Calculated properties

1. Cu substituting for Ni at the Σ3 (112)[1-10] symmetric tilt grain boundary in CsCl-type NiAl, 4.98 solute atoms per nm²: LAK + Landauer transport (remark: the same calculation in r2SCAN missed its lab check on pure metals' clean boundaries; may not be converged) RA_doped − RA_clean 0.035 fΩ m², RA 0.341 fΩ m², average electron reflection coefficient 26.3 %, ballistic Landauer conductance per unit area 0.7713 ×10¹⁵ S/m²
2. alpha-quartz SiO2, Cu_i, charge 0, spin 1/2, about C2 symmetry, nucleus: Cu with 2 O at 2.15 to 2.16 Å and 1 Si at 2.33 Å, part of the defect and with the most spin: HSE06 (remark: transition-metal guests' couplings missed their lab check; this charge is never the stable one; much of the isotropic part may be the PAW potential's error; the orbital term is left out, and may be large) Fermi contact contribution to the ⁶³Cu hyperfine coupling 3844 MHz
3. acetylacetone dissociation (Hacac* → acac* + H*) on Ru(10-11), Hacac: acetylacetone (enol), acac: acetylacetonate: rev-vdW-DF2 (remark: this method missed its lab check) intrinsic activation energy of the surface step, from the adsorbed reactant 0.60 eV, transition-state energy referenced to the vapour-phase reactant -1.54 eV
4. single scandium solute atom on a substitutional site 4.4 Å below the (110) surface of molybdenum: rev-vdW-DF2 (remark: this method missed its lab check on pure metals) substitution energy of Sc for Mo relative to bulk Sc and bulk Mo -0.24 eV
5. ligand redistribution NbCl5(g) + BH3(g) → NbHCl4(g) + BH2Cl(g): PW6B95-D3(BJ)//ωB97X-D3(BJ) (remark: not checked against measurements) ΔH_rxn at 298 K 3.5 kJ/mol
6. gas-phase DI channel e⁻ + OsF5 → 2e⁻ + OsF4⁺ + F: ωB97M-V//ωB97X-D3(BJ) (remark: not checked against measurements; a ground state's spin is unsure) thermochemical threshold at 0 K 14.44 eV
7. γ-CuTi-type ZrAg: r²SCAN + Boltzmann transport with electron-phonon scattering (remark: this method missed its lab check on Hall coefficients for a constant mean free path) ordinary low-field Hall coefficient RH for B ∥ a at 295 K (negative for electrons) 2.15 ×10⁻¹⁰ m³/C, ordinary Hall resistivity per unit field ρH/B at 295 K for weak B along c (negative for electron-like conduction) 0.486 ×10⁻¹⁰ m³/C, ordinary Hall coefficient R0 in the weak-field limit at 295 K, averaged over directions (negative for electron-like carriers) 1.59 ×10⁻¹⁰ m³/C, μ_Hall (295 K, e-ph scattering only, from direction-averaged quantities) 10 cm2/V·s
8. a-InGaZnO4 (cooling rate 3 K/ps), O atom (bonded to 1 Ga and 3 Zn; 3.59 Å from the defect) at interstitial H (charge -1; as H on metal; nearest metals Ga at 1.6 Å, Zn at 2.0 Å, Ga at 2.7 Å, Ga at 2.8 Å and Zn at 3.0 Å): HSE06 on r²SCAN geometries (remark: such values missed their lab check; a learned potential made the glass; usually not the lowest form at this charge) ¹⁷O NMR quadrupolar coupling parameter C_Q 3.40 MHz